Relaxed structures from a DFT study of these cases:
- N on O's site with added H near the interface of amorphous Al2O3 on amorphous In3GaZn2O8
- N on O's site near the interface of amorphous Al2O3 on amorphous In3GaZn2O8

They can include metastable forms and reference structures, such as a clean host or a free molecule. Learned potentials proposed many of the starting structures, and made any amorphous part.

A periodic cell (Al52Ga10HIn30NO157Zn20, charge +5, net moment 1 μB), relaxed in r2SCAN:
271
Lattice="11 0 0 0 11 0 0 0 26.1985" pbc="T T T"
O 0.316 10.042 0.23
O 7.546 9.453 0.296
In 8.249 3.452 0.509
In 2.593 3.781 0.671
O 5.561 7.152 0.659
Zn 6.901 0.206 0.837
Zn 3.567 0.38 0.792
O 9.258 5.12 1.069
Ga 5.77 5.271 1.068
In 3.492 7.469 1.101
In 9.411 9.107 1.119
O 6.024 3.172 1.215
O 1.343 7.712 1.161
O 3.894 5.235 1.449
In 0.121 6.008 1.398
Zn 0.102 2.437 1.619
O 3.299 9.69 1.741
O 9.249 2.225 1.841
O 3.339 2.065 1.941
Zn 1.365 9.712 1.939
O 1.084 4.006 2.279
O 9.512 7.46 2.412
O 5.895 0.11 2.513
O 0.905 0.82 2.607
O 8.922 10.496 2.691
O 6.585 5.639 2.795
Zn 8.521 5.71 2.753
In 5.372 2.124 2.865
O 4.044 7.311 3.178
Zn 4.21 5.239 3.414
Ga 2.383 1.564 3.479
In 4.413 9.543 3.514
Ga 10.404 0.128 3.575
O 0.29 9.44 3.605
Zn 9.021 2.697 3.674
O 0.657 6.524 3.669
O 7.256 1.975 3.969
O 9.599 4.502 4.128
Ga 10.269 7.748 4.103
In 7.381 10.743 4.237
O 3.643 0.454 4.296
O 4.779 3.578 4.265
In 0.765 4.476 4.341
Zn 2.423 7.189 4.287
O 6.224 9.004 4.322
In 6.47 6.955 4.527
O 10.185 1.476 4.806
O 1.85 2.63 4.909
O 2.704 5.356 4.856
O 8.595 7.139 5.011
O 3.097 8.803 5.229
Zn 1.31 9.49 5.26
In 6.53 2.817 5.702
O 6.934 4.924 5.706
O 8.9 10.227 5.748
O 10.941 8.114 5.871
Zn 4.43 0.537 6.039
In 3.393 3.876 6.021
O 6.442 0.546 6.082
In 9.005 5.059 6.07
O 5.308 7.015 6.292
Zn 1.348 1.614 6.535
O 0.222 4.763 6.619
O 4.688 2.398 6.664
O 1.059 10.719 6.678
In 9.5 0.953 6.762
O 8.432 2.912 6.839
In 8.916 8.438 6.854
Zn 0.471 6.651 7.017
In 4.068 8.398 7.111
Zn 5.921 5.495 7.247
O 9.405 6.466 7.608
O 2.267 2.992 7.657
O 4.339 10.473 7.713
O 1.938 7.817 7.78
O 4.242 4.795 8.049
O 7.2 8.847 8.047
Ga 0.977 9.464 8.021
O 0.008 1.737 8.093
In 6.523 10.872 8.094
In 0.466 3.757 8.54
O 10.273 9.034 8.568
O 8.461 0.657 8.657
In 4.101 2.652 8.67
In 7.854 2.853 8.867
O 6.902 4.835 8.88
O 5.979 1.81 9.056
Zn 8.575 5.788 9.186
O 4.391 8.197 9.298
Zn 1.094 0.935 9.604
O 9.599 4.111 9.613
Zn 2.448 7.505 9.635
O 1.775 10.085 9.56
In 4.984 5.36 9.921
In 3.86 10.339 9.896
In 6.645 8.329 9.971
O 2.95 1.485 10.169
Ga 10.217 8.197 10.218
O 6.068 10.348 10.291
O 8.594 7.286 10.404
O 1.378 3.98 10.506
O 0.688 7.162 10.565
In 8.96 0.298 10.672
O 4.588 3.487 10.721
O 3.288 6.323 10.945
O 10.758 1.458 10.961
Zn 5.974 2.008 11.04
O 7.965 2.164 10.976
O 6.15 6.559 11.111
Ga 2.856 3.091 11.285
O 9.811 9.55 11.407
In 9.47 3.466 11.611
In 1.443 5.675 11.843
O 3.725 9.61 11.934
In 4.551 7.599 12.084
Zn 7.999 6.594 12.176
O 6.28 8.626 12.609
O 5.506 1.263 12.7
Zn 5.663 10.412 12.678
Ga 0.002 1.179 12.756
O 2.745 4.296 12.818
O 8.331 4.773 12.777
O 9.421 0.328 13.165
N 2.582 2.196 13.2
O 10.682 2.937 13.287
Ga 9.784 9.327 13.332
O 1.351 0.178 13.447
In 2.337 9.28 13.408
O 8.694 7.791 13.535
O 0.25 5.664 13.614
O 0.469 8.443 13.709
O 3.45 7.328 13.785
Zn 4.133 4.848 13.944
O 3.361 1.972 14.021
O 5.795 3.942 14.04
Ga 5.945 2.085 14.257
Al 7.623 4.248 14.347
H 1.473 0.536 14.43
Al 10.771 4.211 14.496
O 7.749 2.437 14.566
In 7.024 8.425 14.585
O 6.415 10.408 14.697
Al 0.496 7.005 14.752
O 9.439 9.826 15.153
In 8.986 0.883 15.253
O 9.279 4.446 15.433
O 7.193 5.699 15.408
O 2.882 9.267 15.45
Al 3.523 7.514 15.679
O 1.61 0.86 15.806
O 4.017 5.613 15.784
O 1.862 6.664 15.786
O 0.848 4.082 15.876
O 5.507 7.605 15.924
O 5.3 1.532 15.971
O 10.209 7.106 15.961
Al 8.732 6.147 16.264
Al 6.114 10.982 16.312
O 2.983 3.24 16.431
Al 2.37 4.984 16.392
Al 5.677 5.765 16.415
Al 1.855 10.278 16.418
O 10.317 2.097 16.497
Al 1.255 2.418 16.53
Al 9.77 8.771 16.48
O 8.089 8.038 16.714
O 7.769 0.264 16.898
O 0.334 9.547 17.032
Al 4.522 2.728 17.055
Al 9.445 3.494 17.204
O 5.639 4.101 17.254
O 5.436 9.732 17.351
Al 6.455 8.167 17.505
O 3.561 7.766 17.701
O 8.748 5.13 17.753
O 7.899 2.804 17.873
O 6.431 6.333 18.016
O 2.684 10.474 18.021
Al 7.097 4.382 18.23
O 2.176 5.252 18.168
Al 4.027 9.348 18.327
Al 7.811 1.139 18.416
O 1.378 2.343 18.41
O 4.14 1.914 18.571
Al 2.524 6.874 18.833
Al 0.665 9.563 18.78
O 10.307 3.476 18.945
Al 2.546 1.06 19.004
O 6.377 0.527 19.213
Al 1.004 4.361 19.205
O 1.233 7.99 19.215
O 6.706 8.499 19.247
O 10.012 9.091 19.311
O 9.294 0.848 19.36
Al 10.842 1.778 19.426
O 0.829 0.16 19.536
O 10.963 5.755 19.502
Al 7.09 6.785 19.744
O 7.393 4.686 19.941
Al 9.31 5.033 19.874
O 8.808 6.797 20.013
Al 10.524 7.427 19.985
Al 5.041 1.489 20.098
O 4.387 9.328 20.102
Al 6.273 9.936 20.335
Al 9.361 10.352 20.346
O 3.36 6.662 20.379
O 3.252 0.873 20.607
O 1.858 4.181 20.801
O 5.831 6.347 20.903
O 5.877 2.772 21.038
O 0.462 1.916 21.124
O 7.864 10.181 21.116
Al 4.708 7.707 21.237
O 5.475 0.294 21.435
Al 6.062 4.591 21.388
Al 0.915 0.199 21.555
O 9.747 4.592 21.554
Al 2.897 5.446 21.573
O 1.978 9.773 21.557
Al 3.719 10.382 21.598
O 10.982 7.459 21.68
O 10.347 10.439 21.767
O 6.043 8.752 21.913
Al 1.342 3.045 22.103
O 4.303 4.56 22.197
Al 6.472 1.604 22.403
Al 1.583 8.135 22.399
Al 10.989 5.726 22.492
O 3.541 8.198 22.54
O 8.138 2.243 22.725
O 1.778 6.253 22.663
Al 7.405 9.522 22.702
O 7.119 4.821 22.861
O 2.748 2.466 23.047
Al 8.765 4.075 22.974
O 0.539 4.016 23.28
O 1.011 0.538 23.386
Al 10.295 9.926 23.448
O 3.9 10.861 23.37
O 8.854 8.841 23.481
O 6.904 0.035 23.576
Al 4.127 3.437 23.569
O 5.549 2.385 23.739
O 9.711 5.83 23.739
Al 2.632 0.914 23.919
O 0.67 8.833 23.868
O 4.923 6.357 24.112
Al 4.092 7.85 24.195
Al 8.588 1.563 24.323
Al 6.491 5.717 24.278
Al 9.173 7.32 24.447
Al 5.336 10.757 24.42
O 9.806 0.282 24.565
O 9.302 3.337 24.619
O 5.353 9.033 24.808
O 7.488 7.068 24.884
Al 0.041 3.812 24.956
O 2.761 8.018 25.321
Al 0.488 0.575 25.365
O 3.996 3.381 25.351
O 2.295 0.603 25.577
Al 5.683 2.582 25.636
O 6.568 4.559 25.616
Al 0.974 8.389 25.63
O 7.463 1.747 25.703
O 10.225 7.729 25.8
O 5.164 0.745 25.885
O 0.382 2.293 25.859
O 1.006 4.918 25.94
Al 6.521 8.194 25.862

A periodic cell (Al52Ga10HIn30NO157Zn20, charge +5, net moment 1 μB), relaxed in r2SCAN:
271
Lattice="11 0 0 0 11 0 0 0 26.1985" pbc="T T T"
O 7.536 9.487 0.271
O 0.218 10.036 0.326
In 8.212 3.451 0.489
Zn 3.465 0.401 0.699
In 2.597 3.824 0.664
O 5.579 7.223 0.652
Zn 6.821 0.204 0.793
Ga 5.786 5.346 1.04
O 9.274 5.075 1.112
In 3.496 7.505 1.088
In 9.36 9.077 1.13
O 6.004 3.161 1.169
O 1.33 7.718 1.152
O 3.914 5.273 1.436
In 0.105 6.029 1.372
Zn 0.05 2.565 1.7
O 3.265 9.734 1.722
O 3.313 2.065 1.91
O 9.208 2.223 1.851
Zn 1.345 9.636 1.975
O 1.107 4.083 2.292
O 9.524 7.445 2.432
O 5.885 0.115 2.506
O 0.877 0.879 2.6
O 8.923 10.458 2.742
In 5.37 2.133 2.841
O 6.581 5.666 2.795
Zn 8.53 5.685 2.78
O 4.035 7.359 3.167
Zn 4.233 5.257 3.401
Ga 2.377 1.572 3.473
In 4.416 9.58 3.481
Ga 10.413 0.145 3.561
O 0.31 9.462 3.65
Zn 9.008 2.686 3.698
O 0.671 6.563 3.727
O 7.241 1.96 3.982
O 9.619 4.488 4.149
Ga 10.273 7.769 4.131
O 4.782 3.578 4.249
O 3.63 0.461 4.306
Zn 2.443 7.218 4.309
O 6.207 9.029 4.339
In 7.396 10.744 4.266
In 0.793 4.514 4.362
In 6.488 6.984 4.528
O 10.168 1.457 4.828
O 1.853 2.638 4.921
O 2.749 5.378 4.864
O 8.602 7.143 5.033
O 3.102 8.829 5.268
Zn 1.315 9.519 5.318
In 6.557 2.784 5.736
O 6.959 4.891 5.707
O 8.874 10.22 5.828
O 10.934 8.15 5.911
Zn 4.453 0.504 6.042
In 3.429 3.87 6.005
O 6.457 0.533 6.127
In 9.023 5.043 6.089
O 5.346 7.018 6.311
Zn 1.373 1.641 6.583
O 0.257 4.786 6.629
O 4.692 2.369 6.664
O 0.98 10.753 6.737
In 9.569 0.921 6.81
O 8.472 2.88 6.86
In 8.928 8.43 6.906
Zn 0.48 6.675 7.015
In 4.093 8.392 7.131
Zn 5.967 5.485 7.243
O 9.423 6.454 7.62
O 2.298 3.029 7.671
O 4.364 10.461 7.739
O 1.948 7.829 7.81
O 4.324 4.76 8.057
O 7.21 8.823 8.1
Ga 0.981 9.474 8.086
In 6.574 10.862 8.143
O 0.024 1.791 8.199
In 0.529 3.827 8.564
O 8.535 0.628 8.736
In 4.154 2.638 8.673
O 10.3 8.996 8.65
In 7.955 2.84 8.899
O 6.988 4.825 8.882
O 6.055 1.827 9.08
Zn 8.64 5.804 9.229
O 4.373 8.172 9.351
O 9.656 4.119 9.612
Zn 2.483 7.337 9.61
O 1.766 10.162 9.594
Zn 1.113 1 9.662
In 5.128 5.289 9.933
In 3.857 10.29 9.897
In 6.685 8.314 10.027
O 2.949 1.564 10.155
Ga 10.287 8.203 10.328
O 6.048 10.313 10.319
O 8.665 7.276 10.471
O 1.28 4.056 10.627
O 0.798 7.228 10.701
In 9.094 0.334 10.768
O 4.623 3.467 10.779
O 3.365 6.11 10.848
Zn 6.065 1.998 11.046
O 8.111 2.184 11.023
Ga 2.842 3.173 11.234
O 6.207 6.554 11.152
O 10.934 1.461 11.267
O 9.844 9.569 11.509
In 9.74 3.429 11.594
O 3.667 9.653 11.949
In 4.469 7.529 12.043
In 1.621 5.856 12.11
Zn 8.048 6.496 12.211
O 5.6 1.216 12.666
Zn 5.565 10.358 12.697
O 8.509 4.66 12.801
O 6.087 8.552 12.761
N 2.729 1.66 12.953
O 2.547 3.99 12.955
Ga 0.216 1.01 13.073
O 9.523 0.351 13.31
H 1.142 3.334 13.257
In 2.216 9.214 13.338
O 2.907 7.172 13.35
O 0.195 2.977 13.509
O 8.623 7.777 13.523
Ga 9.738 9.3 13.454
O 0.288 5.683 13.796
O 0.359 8.409 13.759
O 3.341 1.432 13.891
O 5.801 3.822 14.04
Ga 6.06 1.959 14.248
Zn 3.979 4.33 14.211
O 1.201 10.948 14.18
Al 7.638 4.199 14.35
O 7.829 2.393 14.57
In 7.042 8.485 14.647
Al 10.767 4.299 14.707
O 6.399 10.475 14.704
Al 0.461 7.079 14.907
O 7.169 5.7 15.346
O 9.235 9.723 15.265
In 8.971 0.813 15.356
O 2.953 9.266 15.359
O 9.222 4.413 15.477
O 3.978 5.72 15.677
O 5.279 1.53 15.926
O 1.858 6.794 15.92
Al 3.511 7.609 15.887
O 5.463 7.634 15.903
Al 1.72 10.455 15.914
O 0.78 4.238 16.135
O 10.162 7.128 16.096
O 3.023 3.385 16.15
Al 5.646 5.79 16.335
Al 8.648 6.206 16.306
Al 6.054 10.981 16.34
Al 2.373 5.112 16.442
O 10.357 2.129 16.466
O 1.989 1.002 16.663
Al 1.231 2.554 16.659
O 7.999 7.993 16.74
Al 9.722 8.809 16.732
O 0.388 9.621 16.772
O 7.703 0.258 16.94
Al 4.484 2.754 16.942
Al 9.379 3.499 17.224
O 5.583 4.131 17.159
O 5.392 9.716 17.357
Al 6.384 8.142 17.522
O 8.666 5.138 17.745
O 7.798 2.817 17.823
O 3.656 7.698 17.773
O 6.36 6.315 17.992
Al 7.01 4.413 18.203
O 2.301 5.241 18.222
O 2.619 10.218 18.157
Al 7.714 1.176 18.43
O 4.086 1.951 18.438
Al 4.035 9.309 18.394
O 1.357 2.601 18.505
Al 0.886 9.607 18.493
Al 2.475 1.014 18.646
O 9.978 9.081 18.843
O 10.144 3.463 18.937
Al 2.54 6.867 18.887
O 1.19 7.971 19.05
O 6.273 0.54 19.178
Al 1.052 4.331 19.198
O 6.681 8.484 19.244
O 0.744 0.225 19.309
O 9.228 0.853 19.276
Al 10.76 1.82 19.383
O 10.959 5.71 19.364
Al 7.08 6.769 19.74
Al 9.298 5.025 19.801
Al 10.563 7.408 19.801
O 7.339 4.725 19.918
O 8.823 6.819 19.922
Al 4.921 1.514 20.022
O 4.431 9.3 20.146
Al 9.361 10.265 20.093
Al 6.253 9.945 20.33
O 3.165 0.853 20.407
O 3.309 6.701 20.457
O 1.8 4.228 20.854
O 5.806 6.366 20.912
O 0.403 1.909 21.042
O 5.798 2.798 20.98
O 7.894 10.186 20.993
Al 0.945 0.158 21.248
Al 4.723 7.738 21.295
O 5.416 0.335 21.396
Al 6.014 4.607 21.387
O 1.997 9.709 21.367
O 9.725 4.629 21.502
O 0.037 7.434 21.51
O 10.398 10.306 21.484
Al 3.677 10.431 21.49
Al 2.855 5.464 21.638
O 6.096 8.78 21.935
Al 1.255 3.015 22.071
O 4.259 4.557 22.238
Al 6.437 1.639 22.335
Al 1.589 8.131 22.322
Al 10.965 5.754 22.426
O 3.522 8.203 22.56
Al 7.498 9.58 22.63
O 8.105 2.29 22.681
O 1.732 6.267 22.723
O 7.092 4.838 22.849
Al 8.756 4.124 22.941
O 2.648 2.415 23.04
O 0.943 0.398 23.081
O 0.462 3.989 23.264
Al 10.477 10.095 23.273
O 3.825 10.864 23.294
O 8.971 8.978 23.412
O 6.907 0.072 23.507
Al 4.051 3.369 23.548
O 5.502 2.355 23.705
O 9.686 5.91 23.662
Al 2.454 0.804 23.807
O 0.689 8.832 23.813
O 4.938 6.422 24.13
Al 4.07 7.894 24.203
Al 8.555 1.59 24.272
Al 6.507 5.777 24.257
Al 5.296 10.8 24.313
Al 9.203 7.436 24.355
O 9.862 0.377 24.512
O 9.262 3.376 24.609
O 7.502 7.176 24.787
O 5.307 9.1 24.799
Al 0.01 3.818 24.954
O 3.974 3.381 25.333
O 2.746 8.05 25.338
O 2.127 0.529 25.48
Al 0.339 0.598 25.602
Al 5.636 2.55 25.61
O 6.605 4.659 25.636
Al 0.95 8.391 25.589
O 7.425 1.749 25.66
O 5.096 0.741 25.83
O 10.218 7.732 25.779
Al 6.506 8.248 25.796
O 0.326 2.336 25.942
O 0.997 4.926 25.922

A periodic cell (Al52Ga10HIn30NO157Zn20, charge +5, net moment 1 μB), relaxed in r2SCAN:
271
Lattice="11 0 0 0 11 0 0 0 26.1985" pbc="T T T"
O 7.516 9.474 0.266
O 0.211 10.019 0.319
In 8.202 3.448 0.477
Zn 3.452 0.374 0.698
In 2.591 3.811 0.664
O 5.573 7.221 0.679
Zn 6.805 0.189 0.787
Ga 5.778 5.343 1.049
O 9.252 5.068 1.142
In 3.48 7.487 1.086
In 9.34 9.046 1.119
O 5.989 3.149 1.16
O 1.308 7.696 1.155
O 3.906 5.259 1.44
In 0.086 6.01 1.38
Zn 0.048 2.557 1.676
O 3.252 9.714 1.734
O 9.207 2.212 1.831
O 3.305 2.046 1.914
Zn 1.329 9.606 1.972
O 1.094 4.07 2.305
O 5.87 0.095 2.516
O 9.506 7.439 2.463
O 0.868 0.859 2.57
O 8.9 10.442 2.712
In 5.365 2.122 2.83
O 6.551 5.648 2.834
Zn 8.5 5.691 2.797
O 3.989 7.336 3.175
Zn 4.231 5.253 3.409
Ga 10.396 0.131 3.506
Ga 2.356 1.546 3.464
In 4.395 9.542 3.5
Zn 8.995 2.696 3.668
O 0.288 9.449 3.659
O 0.647 6.548 3.771
O 7.235 1.97 3.962
O 4.768 3.556 4.245
O 9.596 4.483 4.176
Ga 10.255 7.761 4.167
In 7.375 10.714 4.232
O 3.575 0.421 4.322
Zn 2.421 7.189 4.335
O 6.192 8.982 4.344
In 0.769 4.492 4.375
In 6.48 6.943 4.607
O 10.142 1.433 4.774
O 1.827 2.599 4.931
O 2.735 5.346 4.891
O 8.602 7.121 5.089
O 3.084 8.793 5.295
Zn 1.313 9.514 5.31
In 6.572 2.791 5.724
O 6.929 4.902 5.8
O 8.816 10.174 5.835
Zn 4.42 0.531 6.037
O 6.412 0.523 6.04
In 3.404 3.8 5.979
O 10.934 8.146 5.963
In 9.017 5.037 6.126
O 5.339 6.994 6.393
Zn 1.418 1.6 6.63
In 9.607 0.897 6.735
O 4.729 2.403 6.695
O 0.261 4.751 6.66
O 0.933 10.735 6.735
O 8.507 2.884 6.838
Zn 0.499 6.639 7.03
In 8.927 8.409 6.963
In 4.071 8.371 7.169
Zn 5.927 5.461 7.371
O 2.34 2.979 7.694
O 9.45 6.437 7.679
O 4.365 10.442 7.7
O 1.95 7.79 7.857
In 6.586 10.799 8.005
Ga 0.977 9.433 8.077
O 0.032 1.752 8.245
O 7.241 8.794 8.227
O 4.331 4.785 8.293
O 8.552 0.565 8.572
In 0.548 3.79 8.591
In 4.245 2.666 8.735
O 10.288 9.06 8.726
In 8.012 2.832 8.884
O 6.146 1.796 8.974
O 7.011 4.788 8.978
Zn 8.668 5.754 9.288
O 4.373 8.224 9.43
Zn 1.253 1.01 9.641
O 1.779 10.133 9.567
O 9.691 4.063 9.718
Zn 2.558 7.33 9.673
In 3.849 10.306 9.883
O 3.073 1.49 10.159
In 5.189 5.21 10.167
In 6.755 8.393 10.214
O 6.01 10.418 10.237
In 9.511 0.209 10.385
Ga 10.319 8.124 10.353
O 1.441 4.025 10.545
O 8.684 7.243 10.507
O 0.814 7.122 10.661
Zn 6.487 1.216 10.823
O 8.29 1.904 10.913
O 4.684 3.352 10.913
O 3.401 6.21 11.058
O 0.101 1.363 11.233
Ga 2.887 3.106 11.277
O 6.233 6.572 11.28
O 9.909 9.524 11.48
In 9.626 3.296 11.713
In 1.553 5.674 12.017
O 3.659 9.764 12.012
H 5.105 2.188 12.197
In 4.557 7.616 12.152
Zn 8.092 6.463 12.257
O 5.599 1.42 12.598
O 6.245 8.802 12.558
O 8.389 4.631 12.777
O 2.694 4.085 12.932
Zn 5.289 10.436 12.922
Ga 0.222 1.096 13.101
N 2.59 1.903 13.089
O 9.586 0.288 13.346
O 10.799 2.901 13.443
In 2.231 9.293 13.434
Ga 9.773 9.34 13.425
O 8.648 7.797 13.507
O 0.277 5.675 13.714
O 3.294 7.418 13.731
O 0.392 8.411 13.733
O 3.305 1.632 13.954
O 5.82 3.819 14.079
O 1.219 0.018 14.22
Zn 4.053 4.477 14.175
Ga 6.084 1.999 14.367
Al 7.653 4.209 14.375
O 7.851 2.382 14.571
Al 10.778 4.229 14.595
In 7.096 8.592 14.603
O 6.231 10.581 14.654
Al 0.437 7.051 14.859
O 9.134 9.703 15.248
In 9.061 0.836 15.354
O 9.246 4.444 15.45
O 7.169 5.693 15.36
O 2.955 9.372 15.443
O 3.999 5.719 15.7
Al 3.519 7.617 15.656
O 1.85 6.792 15.844
O 5.516 7.68 15.823
O 5.239 1.572 15.976
O 0.776 4.24 16.046
Al 1.705 10.512 15.967
O 10.161 7.145 16.062
O 2.997 3.411 16.218
Al 5.653 5.825 16.348
Al 8.657 6.209 16.286
Al 6.005 0.02 16.363
Al 2.357 5.136 16.414
O 10.368 2.136 16.502
O 1.991 1.043 16.717
Al 1.256 2.604 16.669
Al 9.7 8.81 16.71
O 8.007 7.992 16.75
O 0.326 9.687 16.772
O 7.678 0.29 16.876
Al 4.454 2.81 16.99
Al 9.39 3.527 17.206
O 5.581 4.157 17.18
O 5.384 9.728 17.344
Al 6.381 8.161 17.497
O 8.666 5.157 17.734
O 3.664 7.689 17.703
O 7.803 2.833 17.789
O 6.352 6.347 17.985
Al 7.02 4.423 18.193
O 2.254 5.265 18.194
O 2.588 10.226 18.163
Al 4 9.293 18.338
Al 7.711 1.19 18.389
O 4.068 1.978 18.467
O 1.338 2.632 18.524
Al 0.854 9.621 18.495
Al 2.454 1.031 18.655
Al 2.545 6.889 18.832
O 10.122 3.484 18.937
O 9.971 9.088 18.864
O 1.18 7.978 19.023
O 6.267 0.564 19.146
Al 1.04 4.355 19.2
O 6.679 8.508 19.225
O 0.725 0.241 19.317
O 9.214 0.862 19.253
Al 10.745 1.841 19.375
O 10.942 5.724 19.378
Al 7.068 6.794 19.724
Al 9.284 5.037 19.802
Al 10.551 7.423 19.797
O 7.33 4.731 19.909
O 8.808 6.83 19.926
Al 4.913 1.529 20.02
O 4.41 9.309 20.109
Al 9.346 10.284 20.091
Al 6.238 9.959 20.3
O 3.141 0.867 20.417
O 3.297 6.709 20.421
O 1.793 4.239 20.85
O 5.797 6.378 20.9
O 0.381 1.921 21.047
O 5.789 2.808 20.986
O 7.874 10.204 20.982
Al 0.93 0.172 21.249
Al 4.701 7.751 21.256
O 5.406 0.342 21.373
Al 6.007 4.62 21.376
O 1.982 9.716 21.372
O 9.709 4.633 21.503
O 0.02 7.449 21.508
O 10.379 10.323 21.487
Al 3.663 10.439 21.465
Al 2.847 5.481 21.617
O 6.07 8.792 21.914
Al 1.25 3.026 22.063
O 4.248 4.574 22.233
Al 6.424 1.643 22.331
Al 1.573 8.134 22.313
Al 10.95 5.761 22.416
O 3.51 8.18 22.548
Al 7.477 9.582 22.61
O 8.092 2.291 22.686
O 1.718 6.272 22.708
Al 8.744 4.127 22.94
O 7.078 4.841 22.85
O 2.639 2.42 23.038
O 0.928 0.4 23.093
O 0.454 3.994 23.26
Al 10.457 10.091 23.267
O 3.818 10.861 23.276
O 8.947 8.976 23.4
O 6.885 0.067 23.498
Al 4.041 3.38 23.541
O 5.489 2.359 23.703
O 9.672 5.91 23.658
Al 2.451 0.805 23.798
O 0.669 8.828 23.812
O 4.914 6.402 24.176
Al 4.046 7.875 24.195
Al 8.544 1.584 24.27
Al 6.493 5.772 24.261
Al 9.182 7.437 24.342
Al 5.279 10.782 24.303
O 9.844 0.365 24.513
O 9.255 3.372 24.613
O 7.483 7.176 24.781
O 5.281 9.085 24.797
Al 0.008 3.804 24.944
O 3.964 3.374 25.331
O 2.725 8.037 25.339
O 2.129 0.511 25.472
Al 0.339 0.579 25.58
Al 5.618 2.528 25.604
Al 0.93 8.381 25.584
O 7.41 1.741 25.656
O 6.614 4.671 25.653
O 5.084 0.722 25.827
O 10.195 7.72 25.776
Al 6.481 8.237 25.793
O 0.331 2.318 25.925
O 0.98 4.908 25.934
